Computed values

| Crystal | Space group | System | Method | Remark | Result |
|---|---|---|---|---|---|
| rhombohedral lanthanum aluminate | - | nitrogen substitutional on oxygen complexed with a hafnium substitutional on aluminum, charge +2, atom: O with 1 N at 1.55 Å, 1 Al at 1.87 Å and 4 La at 2.47 to 3.22 Å, 1.5 Å from the defect | PBEsol ΔSCF on r²SCAN geometries | such values missed their lab check; less sure, as charge may have moved towards the hole | core-level O 1s binding-energy shift (relative to the perfect crystal) 2.37 eV |
| all-amorphous HfO2-on-InGaZn4O7 stack | - | O atom (bonded to 3 Hf at 1.96 to 2.17 Å; 3.1 Å from the defect's centre; 5.8 Å into the amorphous HfO2 from the other interface) at an O vacancy (charge +2; 3.7 Å into the amorphous HfO2 from the interface) in a stack | r²SCAN ΔSCF on HSE06 geometries | atoms' shifts narrowly missed their lab check; one small model of the interface; includes a wider rearrangement of the stack; atoms move off their sites; the defect has rebonded away from its first site | core-level O 1s binding-energy shift (relative to the same atom without the defect) 0.55 eV |
| a-InGaZnO (In:Ga:Zn = 5:1:3) | - | O atom (of a hydroxyl; neighbours Ga at 1.91 Å (which has 5 O), Zn at 2.00 Å (4 O), Zn at 2.10 Å (5 O); H at 1.102 Å; 1.1 Å from the defect) at interstitial H (charge -1; as a hydroxyl; nearest metals Ga at 2.3 Å, Zn at 2.4 Å, In at 2.7 Å, Zn at 2.8 Å and In at 2.9 Å) | LAK ΔSCF on r²SCAN geometries | a learned potential made the glass; it may ionize in a larger cell; metals trap two of the electrons, and in HSE06 such forms are almost never as stable as charge +1; includes a lasting rearrangement of the glass; without the cell's charged background, about 0.2 eV higher per unit of positive charge | core-level O 1s binding-energy shift (relative to its element's mean in the defect-free film) 0.75 eV |
| HfO2 on Si(001) | - | O atom (bonded to 3 Hf at 2.03 to 2.16 Å; 4.6 Å from the defect's centre; 4.4 Å into the amorphous HfO2 from the interface) at a Si dangling bond (backed by three Si) with added O (charge -1; 0.1 Å into the amorphous HfO2 from the interface) in a stack | HSE06 ΔSCF | atoms' shifts narrowly missed their lab check; one small model of the interface | core-level O 1s binding-energy shift (relative to the same atom without the defect) -0.49 eV |
| indium gallium oxide (amorphous, 1 In per 2 Ga) | - | O atom (of a hydroxyl; neighbours Ga at 1.85 Å (which has 4 O), In at 2.25 Å (4 O); H at 0.973 Å; 0.97 Å from the defect) at interstitial H (charge -1; as a hydroxyl; nearest metals Ga at 2.5 Å, Ga at 2.6 Å, In at 2.7 Å, In at 3.2 Å and Ga at 3.2 Å) | r²SCAN ΔSCF | a learned potential made the glass; metals trap two of the electrons, and in HSE06 such forms are almost never as stable as charge +1; without the cell's charged background, about 0.2 eV higher per unit of positive charge | core-level O 1s binding-energy shift (relative to its element's mean in the defect-free film) 0.94 eV |
| all-amorphous Al2O3-on-InGaZnO4 stack | - | O atom (bonded to 3 Al at 1.82 to 2.13 Å and 1 In at 2.13 Å; bonded to the added In; 4.0 Å into the amorphous Al2O3 from the interface) at In on Al's site (charge 0; 5.1 Å into the amorphous Al2O3 from the interface) in a stack | r²SCAN ΔSCF on HSE06 geometries | atoms' shifts narrowly missed their lab check; one small model of the interface | core-level O 1s binding-energy shift (relative to the mean line inside the amorphous Al2O3 without the defect) 0.59 eV |
| α-quartz GeO2 | P3121 | vacancy of O next to a vacancy of O, charge 0, atom: O with 2 Ge at 1.74 to 1.77 Å, 2.8 Å from the defect | HSE06 ΔSCF on r²SCAN geometries | such values missed their lab check | core-level O 1s binding-energy shift (relative to the perfect crystal) -0.35 eV |
| HfO2(001) (monoclinic, aminated, 3.8 bridging NH2 + 3.8 bridging OH per nm²) | - | O atom (in CO2; bonded to C, and to 2 Hf of the surface) of reacted CO2 (turned into CH2NO2 (with NH2 from the slab, on Hf)), coverage 0.95 per nm² | HSE06 ΔSCF on r²SCAN+rVV10 geometries | not checked against measurements; the surface is metastable, as it has a lower form; other products may be lower | core-level O 1s binding-energy shift (relative to O bonded to C in gaseous CO2) -4.57 eV |
| β-Ga2O3 | C2/m | Hf on Ga's site next to Mg on Ga's site, charge 0, on the Ga site with 6 O at 1.94 to 2.07 Å, atom: O with 2 Ga at 1.86 to 2.02 Å, 1 Hf at 2.10 Å and 1 Mg at 2.19 Å, 2.1 Å from the defect | HSE06 ΔSCF on r²SCAN geometries | such values missed their lab check | core-level O 1s binding-energy shift (relative to the same site in the perfect crystal) -0.01 eV; core-level O 1s binding-energy shift (relative to the mean over O's sites in the perfect crystal) 0.09 eV |
| a-InGaZnO (In:Ga:Zn = 1:1:4) | - | O atom (neighbours Ga at 1.91 Å (which has 4 O), Ga at 1.98 Å (4 O), Zn at 2.03 Å (4 O), In at 2.29 Å (5 O); 3.05 Å from the defect) at an O vacancy (charge +2; the missing O was bonded to 2 In and 2 Zn; nearest metals Zn at 2.2 Å, Zn at 2.2 Å, Ga at 2.7 Å, In at 2.8 Å and In at 2.9 Å) | LAK ΔSCF on r²SCAN geometries | not checked against measurements; a learned potential made the glass; without the cell's charged background, about 0.2 eV higher per unit of positive charge | core-level O 1s binding-energy shift (relative to its element's mean in the defect-free film) 0.82 eV |
| a-InGaZnO (In:Ga:Zn = 3:2:1) | - | O atom (of a hydroxyl; neighbours Ga at 1.95 Å (which has 4 O), In at 2.20 Å (5 O), In at 2.35 Å (6 O); H at 0.990 Å; 0.99 Å from the defect) at interstitial H (charge +1; as a hydroxyl; nearest metals Ga at 2.4 Å, In at 2.5 Å, In at 2.8 Å, In at 2.9 Å and In at 3.0 Å) | r²SCAN ΔSCF | a learned potential made the glass; without the cell's charged background, about 0.2 eV higher per unit of positive charge | core-level O 1s binding-energy shift (relative to its element's mean in the defect-free film) 2.05 eV |
| HfZrO4 | Pc | Ga on Hf's site next to Ga on Hf's site, polar orthorhombic phase, Hf and Zr in alternate (001) planes, charge -2, atom: O with 1 Ga at 1.92 Å and 2 Zr at 2.02 to 2.16 Å, 1.9 Å from the defect | HSE06 ΔSCF on r²SCAN geometries | such values missed their lab check | core-level O 1s binding-energy shift (relative to the same site in the perfect crystal) -1.08 eV; core-level O 1s binding-energy shift (relative to the mean over O's sites in the perfect crystal) -0.84 eV |
| all-amorphous ZrO2-on-Al2O3 stack | - | O atom (bonded to 3 Al at 1.72 to 1.82 Å; 2.3 Å from the defect's centre; 2.6 Å into the amorphous Al2O3 from the interface) at an O vacancy (charge 0; 4.2 Å into the amorphous Al2O3 from the interface) in a stack | HSE06 ΔSCF | atoms' shifts narrowly missed their lab check; one small model of the interface | core-level O 1s binding-energy shift (relative to the same atom without the defect) 0.00 eV |
| bare (-111) surface of monoclinic ZrO2 | - | O atom (bonded to C, and to Zr of the surface) of intact adsorbed acetone, coverage 0.75 per nm² | r²SCAN ΔSCF on r²SCAN+rVV10 geometries | not checked against measurements; a bond of the surface opens | core-level O 1s binding-energy shift (relative to O bonded to C in gaseous acetone) -2.11 eV; initial-state part of the O 1s shift (relative to O bonded to C in gaseous acetone) -0.01 eV; final-state (screening) part of the O 1s shift (relative to O bonded to C in gaseous acetone) -2.10 eV |
| hydroxylated rutile SnO2(110) (OH_t 4.7 nm⁻², OH_br 4.7 nm⁻²) | - | O atom (in C2F3O2; bonded to C; accepting an H bond from O) of the adsorbed product of the step OH* + CF3COOH → O2CCF3* + H2O, coverage 0.78 per nm² | PBEsol ΔSCF on r²SCAN+rVV10 geometries | not checked against measurements; the product may have lower forms | core-level O 1s binding-energy shift (relative to O bonded to C in gaseous CF3COOH) -2.17 eV |
| α-Al2O3 | R-3c | Y on Al's site next to a vacancy of Al, charge -3, atom: O with 2 Al at 1.71 to 1.79 Å and 1 Y at 1.98 Å, 2.0 Å from the defect | HSE06 ΔSCF on r²SCAN geometries | such values missed their lab check | core-level O 1s binding-energy shift (relative to the perfect crystal) -2.51 eV |
| amorphous In-Zn oxide (In:Zn = 5:1) | - | O atom (neighbours In at 2.14 Å (which has 6 O), In at 2.17 Å (5 O), In at 2.20 Å (6 O), In at 2.46 Å (6 O); 3.7 Å from the defect) at an O vacancy holding one H (charge -1; as H on metal; the missing O was bonded to 3 In; nearest metals In at 1.7 Å, In at 2.0 Å, In at 2.3 Å, In at 2.9 Å and Zn at 3.4 Å) | LAK ΔSCF on r²SCAN geometries | not checked against measurements; a learned potential made the glass; the structure isn't a minimum in HSE06; it may ionize in a larger cell; metals trap two of the electrons, and in HSE06 such forms are almost never as stable as charge +1; without the cell's charged background, about 0.2 eV higher per unit of positive charge | core-level O 1s binding-energy shift (relative to its element's mean in the defect-free film) -0.39 eV |
| amorphous HfO2 on amorphous In3GaZn2O8 | - | O atom (bonded to 1 H at 1.00 Å, 2 Hf at 2.12 to 2.56 Å and 1 Zn at 2.17 Å; bonded to the added H; 1.0 Å into the amorphous HfO2 from the interface) at Al on In's site with added H (charge +1; 0.6 Å into the amorphous In3GaZn2O8 from the interface) in a stack | PBEsol ΔSCF on HSE06 geometries | atoms' shifts narrowly missed their lab check; one small model of the interface | core-level O 1s binding-energy shift (relative to the mean line inside the amorphous HfO2 without the defect) 1.04 eV; initial-state part of the O 1s shift (relative to the mean line inside the amorphous HfO2 without the defect) 0.64 eV; final-state (screening) part of the O 1s shift (relative to the mean line inside the amorphous HfO2 without the defect) 0.40 eV |
| indium gallium oxide (amorphous, 1 In per 5 Ga) | - | O atom (of those within 4 Å) whose 1s level changes most at interstitial H (charge -1) | LAK ΔSCF on r²SCAN geometries | not checked against measurements; a learned potential made the glass; without the cell's charged background, about 0.2 eV higher per unit of positive charge; some sites include a lasting rearrangement of the glass; most sites probably have a lower form | core-level O 1s binding-energy shift (relative to its element's mean in the defect-free film, mean over the 5 sites where it's bonded to 1 In and 3 Ga) -0.23 eV |
| B1 magnesium oxide | - | hydrogen interstitial complexed with a vacancy on the oxygen sublattice, charge +1, atom: O with 6 Mg at 2.08 to 2.14 Å, 2.9 Å from the defect | r²SCAN ΔSCF | such values missed their lab check; the H fills the vacancy | core-level O 1s binding-energy shift (relative to the perfect crystal) 0.45 eV; initial-state part of the O 1s shift (relative to the perfect crystal) 0.51 eV; final-state (screening) part of the O 1s shift (relative to the perfect crystal) -0.06 eV |
| indium zinc oxide (amorphous, 1 In per 3 Zn) | - | O atom (neighbours Zn at 2.00 Å (which has 4 O), Zn at 2.00 Å (4 O), Zn at 2.09 Å (4 O), In at 2.16 Å (5 O); 3.21 Å from the defect) at an O vacancy (charge 0; the missing O was bonded to 2 In and 2 Zn; nearest metals In at 1.5 Å, In at 2.0 Å, Zn at 2.5 Å, Zn at 2.9 Å and Zn at 3.0 Å) | LAK ΔSCF on r²SCAN geometries | not checked against measurements; a learned potential made the glass; includes a lasting rearrangement of the glass | core-level O 1s binding-energy shift (relative to its element's mean in the defect-free film) 0.83 eV |
| α-cristobalite SiO2 (101) with silanol number α_OH = 4.9 nm⁻² (single silanols) | - | O atom (in C3H9O4Si; bonded to C and Si; accepting an H bond from O) of the adsorbed product of the step O-SiHMe(OEt)* + O3 → O-SiMe(OEt)(OOOH)* (earlier: SiHMe(OEt)2 binds at O-H and loses OEt as EtOH), coverage 0.61 per nm² | PBEsol ΔSCF on r²SCAN+rVV10 geometries | not checked against measurements; the product may have lower forms | core-level O 1s binding-energy shift (relative to O bonded to C and Si in gaseous SiHMe(OEt)2) 0.60 eV |
| all-amorphous SiO2-on-InGaZnO4 stack | - | O atom (bonded to 2 Si at 1.63 to 1.66 Å with an angle of 131°; 1.5 Å from the defect's centre; 5.4 Å into the amorphous SiO2 from the interface) at interstitial H (charge +1; 4.1 Å into the amorphous SiO2 from the interface) in a stack | r²SCAN ΔSCF on HSE06 geometries | atoms' shifts narrowly missed their lab check; one small model of the interface; includes this model's interface dipole | core-level O 1s binding-energy shift (relative to the mean line inside the amorphous InGaZnO4 without the defect) 3.11 eV |
| sphalerite-type ZnS(110) with one H2S for each top-layer Zn, one third of them dissociated into SH and H | - | O atom (bonded to Mo; accepting an H bond from S; one of 2 alike) of intact adsorbed MoO2Cl2, coverage 0.82 per nm² | r²SCAN ΔSCF on r²SCAN+rVV10 geometries | not checked against measurements; the surface is metastable, as it has a lower form; less sure, as electrons probably drifted into a level that the hole pulls down | core-level O 1s binding-energy shift (relative to O bonded to Mo in gaseous MoO2Cl2) -2.53 eV; final-state (screening) part of the O 1s shift (relative to O bonded to Mo in gaseous MoO2Cl2) -1.65 eV |